Q: What does one-shot HSE06 on r2SCAN+rVV10 orbitals and geometries give for a free-standing (001) film of 6 cation layers cut from monoclinic (P21/c) HfO2 (2×1 cell, bare, doped with 1 La for Hf and 1 interstitial H per 53 Å² cell, dopants in the middle layers) (remark: not checked against measurements)?
A: The solution energy relative to hexagonal La₂O₃, H₂O and monoclinic HfO₂ is 0.981 eV per La.